{"compound": "perovskite KCuF3", "space_group": "I4/mcm", "method": "B3LYP", "highest phonon at Γ with LO-TO splitting [cm⁻¹]": 538}
{"compound": "α-KYbW", "method": "GGA-PBEsol", "remark": "the same as without the splitting, since it is a metal in PBEsol", "highest phonon at Γ with LO-TO splitting [cm⁻¹]": 912}
{"compound": "bismuthinite (bismuth trisulfide)", "method": "PBEsol, harmonic, on the crystal relaxed again in that", "highest phonon at Γ with LO-TO splitting [cm⁻¹]": 289}
{"compound": "zirconium trisulfide (ZrS₃)", "space_group": "P2₁/m, No. 11", "method": "r2SCAN+rVV10", "highest phonon at Γ with LO-TO splitting [cm⁻¹]": 533}
{"compound": "zincblende boron phosphide", "space_group": "F4̄3m, No. 216", "method": "r²SCAN", "highest phonon at Γ with LO-TO splitting [cm⁻¹]": 823, "LO phonon at Γ [cm⁻¹]": 823, "lab value": "zone-centre LO phonon = 829 cm⁻¹ (zincblende)"}
{"compound": "tetragonal sodium thiophosphate", "method": "GGA-PBEsol", "highest phonon at Γ with LO-TO splitting [cm⁻¹]": 551}
{"compound": "zincblende gallium(III) nitride", "space_group": "F4̄3m, No. 216", "method": "PBE+D3", "highest phonon at Γ with LO-TO splitting [cm⁻¹]": 709, "LO phonon at Γ [cm⁻¹]": 709, "lab value": "zone-centre LO phonon = 739 cm⁻¹ (zincblende)"}
{"compound": "delafossite copper indium oxide", "space_group": "R3̄m, No. 166", "method": "revPBE", "highest phonon at Γ with LO-TO splitting [cm⁻¹]": 646}
{"compound": "layered lithium cobaltate", "method": "r2SCAN+D4", "highest phonon at Γ with LO-TO splitting [cm⁻¹]": 691}
{"compound": "rutile magnesium fluoride", "space_group": "P4₂/mnm, No. 136", "method": "HSE06+D3", "highest phonon at Γ with LO-TO splitting [cm⁻¹]": 631}
{"compound": "cubic boron nitride", "method": "r2SCAN+D3", "highest phonon at Γ with LO-TO splitting [cm⁻¹]": 1310, "LO phonon at Γ [cm⁻¹]": 1310, "lab value": "zone-centre LO phonon = 162 meV (zincblende, approximate value, Raman spectroscopy)"}
{"compound": "cubic barium fluoride", "method": "r²SCAN", "highest phonon at Γ with LO-TO splitting [cm⁻¹]": 340, "LO phonon at Γ [cm⁻¹]": 340, "lab value": "zone-centre LO phonon = 331 cm⁻¹ (fluorite, 298 K)"}
{"compound": "CsCl-type thallous bromide", "method": "GGA-PBE", "highest phonon at Γ with LO-TO splitting [cm⁻¹]": 99.3, "LO phonon at Γ [cm⁻¹]": 99.3, "lab value": "zone-centre LO phonon = 101 cm⁻¹ (infrared reflectivity oscillator fit)"}
{"compound": "cubic aluminum nitride", "space_group": "F4̄3m, No. 216", "method": "revPBE", "highest phonon at Γ with LO-TO splitting [cm⁻¹]": 859, "LO phonon at Γ [cm⁻¹]": 859, "lab value": "zone-centre LO phonon = 902 cm⁻¹ (zincblende)"}
{"compound": "manganese(II) titanate-I", "method": "HSE", "highest phonon at Γ with LO-TO splitting [cm⁻¹]": 768}
{"compound": "Be", "space_group": "P63/mmc", "method": "vdW-DF2", "remark": "the same as without the splitting, since it has no polar mode", "highest phonon at Γ with LO-TO splitting [cm⁻¹]": 693}
{"compound": "table salt (NaCl)", "method": "r2SCAN+D3", "highest phonon at Γ with LO-TO splitting [cm⁻¹]": 270, "LO phonon at Γ [cm⁻¹]": 270, "lab value": "zone-centre LO phonon = 264 cm⁻¹ (NaCl structure, 80 K, inelastic neutron scattering)"}
{"compound": "ZnTe", "space_group": "F-43m", "method": "r2SCANh", "highest phonon at Γ with LO-TO splitting [cm⁻¹]": 206, "LO phonon at Γ [cm⁻¹]": 206, "lab value": "zone-centre LO phonon = 202 cm⁻¹ (sphalerite)"}
{"compound": "potassium triniobate (KNb₃O₈)", "space_group": "Cmcm, No. 63", "method": "PBE+D3", "highest phonon at Γ with LO-TO splitting [cm⁻¹]": 978}
{"compound": "NaCl-type potassium iodide", "method": "r2SCAN+rVV10", "highest phonon at Γ with LO-TO splitting [cm⁻¹]": 142, "LO phonon at Γ [cm⁻¹]": 142, "lab value": "zone-centre LO phonon = 139 cm⁻¹ (cubic)"}
{"compound": "3R-CuLaO₂", "method": "PBE+D3", "highest phonon at Γ with LO-TO splitting [cm⁻¹]": 682}
{"compound": "terbium orthophosphate (TbPO₄)", "space_group": "I4₁/amd, No. 141", "method": "HSE06+D3", "highest phonon at Γ with LO-TO splitting [cm⁻¹]": 1217}
{"compound": "tenorite (copper(II) oxide)", "method": "BEEF-vdW", "remark": "the same as without the splitting, since it is a metal in BEEF-vdW", "highest phonon at Γ with LO-TO splitting [cm⁻¹]": 500}
{"compound": "manganese(II) tungstate (MnWO₄)", "space_group": "P2/c, No. 13", "method": "DFT-LDA", "highest phonon at Γ with LO-TO splitting [cm⁻¹]": 769}